Formula, Space group, Case, Functional, Remark, Result
clean Ir(111), -, "band of the C-C stretch of CH3 bonded to C (mixed with the antisymmetric deformation of CH3 bonded to C; one mode per cell) at the reacting site after the step Pt(MeCp)Me3 → Pt(MeCp)Me2* + Me*, 1.0 nm² cell", DFT-PBEsol, "such values missed their lab check in r2SCAN+rVV10; other bonds also changed, which the equation doesn't show; the product may have lower forms", harmonic wavenumber 1438 cm-1
"SiO2(101) (α-cristobalite, 4.9 single silanols/nm²)", -, "band of the Si-O stretch of OH bonded to Si and Sn (one mode per cell) at the reacting site before the step Sn-O-H* + HfCl4 → Sn-O-HfCl3* + HCl (earlier: SnCl4 binds at O-H and loses Cl as HCl, then H2O replaces the grafted group's Cl with OH, releasing HCl (three times)), 1.6 nm² cell", r2SCAN+rVV10, such values missed their lab check in r2SCAN+rVV10, harmonic wavenumber 828 cm-1
clean Si(001)-2×1, -, "band of the umbrella of SiH3 bonded to C (mixed with the antisymmetric deformation of SiH3 bonded to C; one mode per cell) at the reacting site after the step SiH4(g) → SiH3* + H* (at the two atoms of one dimer (bare Si and bare C)), 2.4 nm² cell", DFT-PBEsol, another conformer than in r2SCAN+rVV10; the product may have lower forms, harmonic wavenumber 867 cm-1
bare Ag(111), -, "band of the antisymmetric deformation of CH3 bonded to N (the higher in wavenumber of 2 such; 2 modes per cell) at the reacting site after the step SiMe3(NMe2) → SiMe3* + NMe2*, 1.2 nm² cell", rev-vdW-DF2, such values missed their lab check in r2SCAN+rVV10; the product may have lower forms, harmonic wavenumber (intensity-weighted mean) 1435 cm-1
wurtzite ZnO, P63mc, "Na on Zn's site next to S on O's site, charge +1, C1 symmetry, local vibrational mode: the 2nd highest of 3 found about its light atoms, in a phonon gap", DFT-r2SCAN, "its lab check passed, but had no case like this", harmonic wavenumber 313 cm-1; harmonic wavenumber (³⁴S in place of ³²S at the defect's S) 307 cm-1
clean Mo(110), -, "band of the wag of H bonded to Mo and Si (one mode per cell) at the reacting site before the step Cl* + SiH3* → SiH3Cl (earlier: SiH3Cl dissociates at its bond to Cl), 1.1 nm² cell", r2SCAN+rVV10, such values missed their lab check in r2SCAN+rVV10, harmonic wavenumber 352 cm-1; harmonic wavenumber with D in place of H 253 cm-1
clean Si0.75Ge0.25(001)-2×1, -, "band of the bend of SiH bonded to three Si (2 modes per cell) at the reacting site after the step PH3(g) → PH2* + H* (at the two atoms of one dimer (bare Si and bare Si)), 2.4 nm² cell", rev-vdW-DF2, the product may have lower forms, harmonic wavenumber (intensity-weighted mean) 596 cm-1
clean W(110), -, "band of the antisymmetric W-O stretch of O bonded to Mo and two W (one mode per cell) at the reacting site after the step MoO2Cl2 → MoO2Cl* + Cl*, 1.1 nm² cell", rev-vdW-DF2, such values missed their lab check in r2SCAN+rVV10; the product may have lower forms, harmonic wavenumber 311 cm-1
surface-hydroxylated α-Al2O3(0001) with bridge-bonded OH at an areal density of 15.3 nm⁻², -, "band of the O-H stretch of hydrogen-bonded OH bonded to two Al and Ru (the higher in wavenumber of 2 such; one mode per cell) at the reacting site after the step O-H* + Ru(EtCp)2 → O-Ru(EtCp)* + EtCpH, 1.4 nm² cell", DFT-PBEsol, such values missed their lab check in r2SCAN+rVV10; the product may have lower forms, harmonic wavenumber 3438 cm-1
zinc-blende AlAs, -, "interstitial hydrogen neighboring a substitutional carbon impurity at the arsenic site (H_i–C_As), charge -2, C2v symmetry, local vibrational mode: the 9th highest of 14, mostly of atoms other than the defect's H and C, in a phonon gap", DFT-r2SCAN, "its lab check passed, but had no case like this", harmonic wavenumber 302 cm-1
zinc-blende ZnSe, F-43m, "Cl on Se's site next to N on Se's site, charge 0, Cs symmetry, local vibrational mode: the 2nd highest of 4", PBEsol at r2SCAN's lattice, -, "harmonic wavenumber (64-site cell, one k-point) 536 cm-1"
(2×1)-reconstructed Ge(100) surface with each dimer atom capped by a single H, -, "band of the antisymmetric C-H stretch of CH3 bonded to N (one mode per cell) at the reacting site after the step Ge-H* + Hf(NEtMe)4 → Ge-NEtMe* + HfH(NEtMe)3, 1.3 nm² cell", r2SCAN+rVV10, the product may have lower forms, harmonic wavenumber 3076 cm-1; anharmonic wavenumber (Morse estimate) 2938 cm-1; harmonic wavenumber with D in place of H 2279 cm-1
amorphous InGaZnO4 slab bearing 6.9 OH per square nanometer of surface, -, "band of the O-H stretch of OH bonded to In and Zr (mixed with the O-H stretch of OH bonded to Ga; one mode per cell) at the reacting site after the step O-ZrCl3* + H2O → O-ZrCl2(OH)* + HCl (earlier: ZrCl4 binds at O-H and loses Cl as HCl), 1.2 nm² cell", rev-vdW-DF2, "such values missed their lab check in r2SCAN+rVV10; one small patch, and a learned potential made the glass; other bonds also changed, which the equation doesn't show; the product may have lower forms", harmonic wavenumber 3683 cm-1
zinc-blende InP, -, "substitutional nitrogen impurity at the phosphorus site neighboring a substitutional beryllium impurity at the indium site (N_P–Be_In), charge +2, Cs symmetry, local vibrational mode: the 7th highest of 9 found about its light atoms, in a phonon gap", DFT-r2SCAN, "its lab check passed, but had no case like this", harmonic wavenumber 242 cm-1; harmonic wavenumber (¹⁵N in place of ¹⁴N at the defect's N) 241 cm-1
hexagonal GaN, -, "substitutional boron impurity at the gallium site (B_Ga), charge +1, C3v symmetry, local vibrational mode: the 2nd highest of 6, mostly of atoms other than the defect's B", DFT-r2SCAN, -, harmonic wavenumber 801 cm-1
cubic GaAs, -, "substitutional beryllium impurity at the gallium site neighboring antisite arsenic on the gallium sublattice (Be_Ga–As_Ga), charge +1, Cs symmetry, local vibrational mode: the highest of 3", DFT-r2SCAN, -, "harmonic wavenumber 496 cm-1; harmonic wavenumber (64-site cell, one k-point) 508 cm-1"
zinc-blende ZnS, F-43m, "vacancy of S next to interstitial H, charge +1, C2v symmetry, local vibrational mode: the 3rd highest of 3, a bend or wag of H across its bonds to Zn and Zn", RPBE at r2SCAN's lattice, -, "harmonic wavenumber (64-site cell, one k-point) 592 cm-1"
C, Fd-3m, "N on C's site next to Si on C's site, charge -1, Cs symmetry, local vibrational mode: the 2nd highest of 2", RPBE at r2SCAN's lattice, -, harmonic wavenumber 1363 cm-1
bixbyite Y2O3, -, "interstitial oxygen neighboring interstitial hydrogen (O_i–H_i), charge -1, C1 symmetry, local vibrational mode: the 4th highest of 5", DFT-r2SCAN, "its lab check passed, but had no case like this; may lie within the host's longitudinal optical band", harmonic wavenumber 639 cm-1; harmonic wavenumber (¹⁸O in place of ¹⁶O at the defect's O) 636 cm-1; harmonic wavenumber (¹⁸O in place of ¹⁶O at an O 2.44 Å from the defect's O) 627 cm-1
(0001) surface of β-Si3N4 bearing 6.0 NH2 and 6.0 NH per square nanometer, -, "band of the symmetric Si-N stretch of NH bonded to two Si (mixed with the symmetric Si-C stretch of CH3 bonded to Si; rock of CH3 bonded to Si; one mode per cell) at the reacting site after the step N-H* + SiMe2(NMe2)2 → N-SiMe2(NMe2)* + HNMe2, 1.5 nm² cell", DFT-PBEsol, "such values missed their lab check in r2SCAN+rVV10; the product may have lower forms; less sure, as it couples to atoms that were held", harmonic wavenumber 686 cm-1
bare Ru(0001), -, "band of the C-O stretch of O bonded to C and Ru (the higher in wavenumber of 2 such; one mode per cell) at the reacting site after the step W(CO)6 → W(CO)5* + CO*, 1.0 nm² cell", rev-vdW-DF2, such values missed their lab check in r2SCAN+rVV10; the product may have lower forms, harmonic wavenumber 1519 cm-1
m-HfO2, -, "substitutional silicon impurity at the hafnium site neighboring a substitutional lanthanum impurity at the hafnium site (Si_Hf–La_Hf), charge -1, C1 symmetry, local vibrational mode: the 2nd highest of 3", PBEsol at r2SCAN's lattice, "its lab check passed, but had no case like this; the structure may be metastable in r2SCAN", harmonic wavenumber 852 cm-1
hydroxylated hexagonal La2O3(0001) at a coverage of 10.0 OH per nm², -, "band of the O-H stretch of OH bonded to Hf and La (one mode per cell) at the reacting site after the step O-HfCl3* + H2O → O-HfCl2(OH)* + HCl (earlier: HfCl4 binds at O-H and loses Cl as HCl), 1.2 nm² cell", r2SCAN+rVV10, such values missed their lab check in r2SCAN+rVV10; one of several forms of this termination; the product may have lower forms, harmonic wavenumber 3818 cm-1; anharmonic wavenumber (Morse estimate) 3632 cm-1; harmonic wavenumber with D in place of H 2779 cm-1
GaSb-I, -, "substitutional beryllium impurity at the gallium site (Be_Ga), charge -1, Td symmetry, local vibrational mode: the only one, 3-fold degenerate", PBEsol at r2SCAN's lattice, -, "harmonic wavenumber (64-site cell, one k-point) 420 cm-1"